Computed values

trigonal Sc3Ni2Te2 [P-3m1] by DFT-r2SCAN -> crystal density 5.71 g/cm^3, E_hull (compound itself excluded from the hull) 65 meV per atom, E_coh 4.61 eV per atom, total density of states (TDOS) at EF 0.69 per eV per atom
hexagonal PaPtSi [P63/mmc] by DFT-r2SCAN -> total density of states (TDOS) at EF 1.012 per eV per atom
monoclinic Ni2PdCl6 [P21/m] by DFT-PBE -> E_f -0.6 eV per atom
Ba2MgMoO6 [P-3m1] by r2SCAN+U -> E_f -2.7 eV per atom